| crystal | space group | case | method | remark | result | experimental value |
|---|---|---|---|---|---|---|
| Ga2TiO5 (gallium titanium oxide) | P21 | p-type transport | HSE06 + spin-orbit coupling | - | Seebeck coefficient at 900 K and a carrier concentration of 1e+18 cm⁻³ 789 μV/K; Seebeck coefficient at 900 K and a carrier concentration of 1e+19 cm⁻³ 591 μV/K; Seebeck coefficient at 900 K and a carrier concentration of 1e+20 cm⁻³ 394 μV/K; Seebeck coefficient at 900 K and a carrier concentration of 1e+21 cm⁻³ 208 μV/K | - |
| Mg2Te2O7 | Cm | at 300 K | r2SCAN | - | 3rd-order/2nd-order force ratio in percent for thermal displacements with classical statistics 14; percentage contribution of four-phonon processes to the scattering of heat-carrying phonons 12; coherence contribution to lattice thermal conductivity in percent 11 | - |
| alpha-Cu(NO3)2 | - | - | r2SCAN | - | phonon cut-off frequency ν_max 1546 cm^-1; maximum longitudinal phonon frequency at the Gamma point 1546 cm^-1; mean phonon frequency 558 cm^-1; first-moment Debye temperature 1070 K; maximum phonon gap width Δω_max 280 cm^-1; ZPE 103.7 meV per atom | - |
| alpha-BeI2 | Ibam | at 600 K | r2SCAN+rVV10 | - | frequency at 50% cumulative lattice thermal conductivity 53 cm^-1; frequency at 90% cumulative lattice thermal conductivity 395 cm^-1 | - |
| orthorhombic Bi2MoO6 | - | electrons in the conduction band | HSE06 + spin-orbit coupling | - | maximum power factor per unit relaxation time (PF/τ) at 300 K 7.0 ×10¹⁰ W/(m K² s); maximum power factor per unit relaxation time (PF/τ) at 600 K 15 ×10¹⁰ W/(m K² s); maximum power factor per unit relaxation time (PF/τ) at 900 K 19 ×10¹⁰ W/(m K² s) | - |
| Bi2OSe2 | P4/nmm | electrons in the conduction band | r2SCAN + spin-orbit coupling | The undoped crystal's own electrons and holes change the coefficient by 10 μV/K or more up to 10¹⁹ per cm³ at 600 K and up to 10¹⁹ at 900 K, and the second set's often at heavier doping and lower temperature too. Those values hang on the gap, and on giving electrons and holes the same relaxation time. r2SCAN usually makes a gap too narrow. HSE06 gives these bands a gap of 0.48 eV | Seebeck coefficient at 600 K and a carrier concentration of 1e+18 cm⁻³ -216 μV/K; Seebeck coefficient at 600 K and a carrier concentration of 1e+19 cm⁻³ -299 μV/K; Seebeck coefficient at 600 K and a carrier concentration of 1e+20 cm⁻³ -127 μV/K; Seebeck coefficient at 600 K and a carrier concentration of 1e+21 cm⁻³ -53 μV/K | - |
| La6Al2GeS14 | P3 | - | r2SCAN | - | average frequency weighted by the La partial VDOS 107 cm^-1; average frequency weighted by the Al partial VDOS 290 cm^-1; average frequency weighted by the Ge partial VDOS 214 cm^-1; average frequency weighted by the S partial VDOS 230 cm^-1 | - |
| BaTiOF4 | Pbcm | - | r2SCAN | - | mean on-site interatomic force constant (IFC) for Ba 85 N/m; mean on-site interatomic force constant (IFC) for Ti 450 N/m; mean on-site interatomic force constant (IFC) for O 229 N/m; mean on-site interatomic force constant (IFC) for F 110 N/m | - |
| C18H6Ca3O12 | R-3 | - | r2SCAN+rVV10 and r2SCAN | - | vibrational frequency with the highest IR intensity 1371 cm^-1; maximum IR mode intensity 5856 km/mol; total infrared absorption intensity 19380 km/mol; highest polar longitudinal optical phonon frequency 3173 cm^-1 | - |
| Cs2TiF6 (cesium titanium fluoride) | Fm-3m | electrons in the conduction band | HSE06 + spin-orbit coupling | The electrons are so heavy that they may hop rather than move in bands, which the calculation assumes | Seebeck coefficient at 300 K and a carrier concentration of 1e+18 cm⁻³ -832 μV/K; Seebeck coefficient at 300 K and a carrier concentration of 1e+19 cm⁻³ -634 μV/K; Seebeck coefficient at 300 K and a carrier concentration of 1e+20 cm⁻³ -435 μV/K; Seebeck coefficient at 300 K and a carrier concentration of 1e+21 cm⁻³ -236 μV/K | - |
| Ca2Mo3O8 (calcium molybdenum oxide) | P-1 | at 300 K | r2SCAN+U | - | lattice thermal conductivity κL of an individual 100 nm crystallite along the a axis 4.8 W/mK; b-axis lattice thermal conductivity of a single 100 nm grain 6.8 W/mK; c-axis lattice thermal conductivity of a single 100 nm grain 4.2 W/mK | - |
| Hf3Pd4As4 (hafnium palladium arsenide) | Pm | electrons in the conduction band | HSE06 + spin-orbit coupling | - | Seebeck coefficient at 600 K and a carrier concentration of 1e+18 cm⁻³ -7 μV/K; Seebeck coefficient at 600 K and a carrier concentration of 1e+19 cm⁻³ -8 μV/K; Seebeck coefficient at 600 K and a carrier concentration of 1e+20 cm⁻³ -15 μV/K; Seebeck coefficient at 600 K and a carrier concentration of 1e+21 cm⁻³ -27 μV/K | - |
| CuCoP2O7 | P1 | - | r2SCAN+U and HSE06 | signs depend on the cell's orientation | piezoelectric polarisation per unit strain, e21 0.08 C m⁻²; piezoelectric polarisation per unit strain, e22 0.20 C m⁻²; piezoelectric polarisation per unit strain, e23 -0.09 C m⁻²; piezoelectric polarisation per unit strain, e24 -0.12 C m⁻²; piezoelectric polarisation per unit strain, e25 0.20 C m⁻²; piezoelectric polarisation per unit strain, e26 -0.13 C m⁻² | - |
| zinc-blende CdO | - | - | r2SCAN | - | energy above the ground-state hull 93 meV per atom; cohesive energy per atom 3.12 eV per atom; mass density 6.54 g cm⁻³ | CdO (cubic, Fm-3m): density 8150 kg/m³ (298 K); CdO (rocksalt, Fm-3m): cohesive energy 3.2 eV per atom |
| ordered BaTe0.5S0.5 | P63/mmc | at 300 K | r2SCAN+rVV10 | - | frequency at 50% cumulative lattice thermal conductivity 44 cm^-1; frequency at 90% cumulative lattice thermal conductivity 87 cm^-1 | - |
| SeO2 | P42/mbc | - | r2SCAN+rVV10 | without LO-TO splitting | highest optical phonon frequency at Γ 937 cm^-1 | - |